When CoCu [R-3m] is calculated with r²SCAN, the G is 75 GPa and the Young's modulus (Y) is 198 GPa. We ran HSE on Mg24Zn7NiTe32 [R3m] and found that its calculated E_gap is 1.94 eV. We ran r²SCAN on orthorhombic YNi2Si(101) surface [Pnma, orthorhombic] and found that its meta-GGA (r2SCAN) adsorption energy for *O is -1.81 eV. When tetragonal CuB2O4 [I-42d, tetragonal] is calculated with r²SCAN, the bulk modulus is 190 GPa. We ran r²SCAN on triclinic Y2Ge2O7(001) surface [P-1, triclinic] and found that its E_ads(H2O) on a metal or metalloid ion is -1.14 eV, its E_ads(NH3) on a metal or metalloid ion is -1.15 eV and its relative energy of adsorption ΔEad(H2O) − ΔEad(NH3) at a surface metal or metalloid ion is 0.01 eV. When trigonal LaHfSbO6 [P312, trigonal] is calculated with DD-RSH-CAM with spin-orbit coupling, the calculated E_gap is 6.80 eV. We ran r²SCAN on the (01-11) surface of Cu17Sn2 [R-3m] and found that its surface energy per unit area is 1.27 J m-2. We ran r²SCAN on cubic Sc3AgN(210) surface [Pm-3m, cubic] and found that its surface energy per unit area is 1.62 J m-2. When monoclinic In7V8WO32 [C2/m, monoclinic] is calculated with HSEsol, the calculated E_gap is 1.23 eV. We ran GGA-PBEsol on rhombohedral Ti5Hg2C3 [R-3m, rhombohedral] and found that its bulk modulus is 157 GPa. When orthorhombic Ta3Al(110) surface [Cmcm, orthorhombic] is calculated with RPBE, the RPBE adsorption energy of H is -0.65 eV, the RPBE Ead(OH) is -1.48 eV and the difference in adsorption energy (H minus OH) calculated with the RPBE functional is 0.83 eV. When orthorhombic MgB4 [Pnma, orthorhombic] is calculated with derived from HSE06, and from the study of doping limits (r²SCAN, against HSE06's band edges), the Fermi energy range ΔEF between the two doping limits is 2.43 eV. When the (110) surface of ScAu4 [I4/m] is calculated with r²SCAN, the surface energy per unit area is 1.30 J m-2. When orthorhombic TaMn2B4(112) surface [Immm, orthorhombic] is calculated with r²SCAN, the r2SCAN E_ads(H2, molecular) is -0.45 eV. When trigonal NbSeS [P-3m1, trigonal] (no spin) is calculated with r²SCAN+rVV10, the volume is 20.8 Å^3/atom. When orthorhombic Al2Se2S [Imm2, orthorhombic] is calculated with r²SCAN+rVV10, the calculated E_gap is 2.61 eV. We ran a fit to the RPA's screening (on r²SCAN's bands) on rhombohedral HgCd2O3 [R-3m, rhombohedral] and found that its range-separation parameter is 1.36 Å⁻¹. When cubic La4F [P-43m, cubic] (no spin) is calculated with r²SCAN, the density ρ is 5.38 g/cm3, the cohesive energy per atom is 4.35 eV/atom and the density of states at the Fermi level is 1.318 per eV per atom. When rhombohedral ThNbC2 [R-3m, rhombohedral] is calculated with r²SCAN, the bulk modulus is 206 GPa. We ran r²SCAN on monoclinic Mg2MnNb2O8 [C2/c, monoclinic] and found that its density ρ is 4.71 g/cm3, its signed distance to the hull of all other phases (positive above) is 5 meV atom⁻¹ and its cohesive energy per atom is 6.08 eV/atom. We ran r²SCAN on cubic YZr26P27 [Fm-3m, cubic] and found that its G is 81 GPa and its Young's modulus (Y) is 205 GPa. When orthorhombic TeSeO4(010) surface [Ima2, orthorhombic] is calculated with r²SCAN, the surface energy per unit area is 0.42 J m-2. When hexagonal CaCu3Al2(21-30) surface [P6/mmm, hexagonal] is calculated with r²SCAN, the surface energy per unit area is 1.33 J m-2. We ran r²SCAN on the O_i defect in orthorhombic Ti2NbSn [Cmcm, orthorhombic] and found that its binding energy of an extra oxygen atom to the host lattice is 4.67 eV, its volume change on inserting one O atom is 4.4 Å³ and its Δμ_tot of the cell upon incorporation of a single O atom is 0.00 μB.